Crystal, System, Theory, Remark, Electronic energy of the product complex relative to the isolated reactants [kJ mol⁻¹]
Si–Si bond rupture in aqueous medium with F⁻ as the etching species (silicon represented by the cluster Si(OH)3–SiH3), "associative pathway, 4 additional explicit waters, etchant concentration 1 mol/L", ωB97M-V/SMD//B3LYP-D4, this method missed its lab check, -151.1
the aqueous cleavage of the Si-O bond of Si(OSi(OH)3)F2-OSi(OH)3 (a cluster model of SiO2) by HF, "3 further explicit waters, etchant at 1 mol/L, associative path", ωB97M-V/SMD//B3LYP-D4, this method missed its lab check, -53.6